First-principles data

Nb4Sc (space group C2/m, no. 12) by DFT (r2SCAN) => density of states within about 0.2 eV of the Fermi level 1.249 states/eV per atom
AgHg3 (space group Pmm2, no. 25), lattice fixed to that of Au3Ag by DFT (PBEsol) => density of states within about 0.2 eV of the Fermi level 0.228 states/eV per atom
CInYb3 (space group Pm-3m, no. 221), -1.5% [111] uniaxial strain, lateral dimensions fixed by WC (remark: doubtful: differences from other cells or methods may come from unequal k-meshes, smearings or other settings) => density of states within about 0.2 eV of the Fermi level 2.771 states/eV per atom
NiAl4 (space group I4/m) by DFT (LDA) => density of states within about 0.2 eV of the Fermi level 0.411 states/eV per atom
HgSeSi (space group P3m1, no. 156), at 1 gigapascals by MS2 => density of states within about 0.2 eV of the Fermi level 0.281 states/eV per atom, mean Fermi velocity 7.407 10⁵ m/s
Au4PtSc5 (space group P4/mmm, no. 123) by hybrid DFT (HSE06) => density of states within about 0.2 eV of the Fermi level 0.439 states/eV per atom
PtSi4 (space group Ccce, no. 68), at 7.5 gigapascals by HSE12s => density of states within about 0.2 eV of the Fermi level 0.067 states/eV per atom
Co4Ga (space group I4/m, no. 87), (001) in-plane biaxial strain of -3.6%, no out-of-plane cell relaxation by DFT (PBEsol) => density of states within about 0.2 eV of the Fermi level 1.311 states/eV per atom, spin polarisation near the Fermi level -57.63 %, largest spin moment on one atom 1.199 μB, magnetocrystalline anisotropy (positive for an easy axis) 0.093 meV/atom, magnetocrystalline anisotropy per volume (positive for an easy axis) 1.487 MJ/m³, orbital moment of the most magnetic element 0.057 μB
AlCu3Ir4 (space group I4/mmm, no. 139) by DFT (LDA) => density of states within about 0.2 eV of the Fermi level 1.363 states/eV per atom
Cu2GeSb2SiTi2 (space group P-4m2, no. 115) by hybrid DFT (HSE06) => density of states within about 0.2 eV of the Fermi level 0.206 states/eV per atom, shear modulus (Hill average) 55.04 GPa, Young's modulus (Hill average) 141.0 GPa, elastic constant C11 188.5 GPa, elastic constant C12 92.40 GPa, elastic constant C13 79.74 GPa
C2Ge3Si3Ta2 (space group R3m, no. 160) by MS2 => density of states within about 0.2 eV of the Fermi level 0.577 states/eV per atom
Ru2WZn (space group Fm-3m, no. 225) by SCAN => density of states within about 0.2 eV of the Fermi level 0.103 states/eV per atom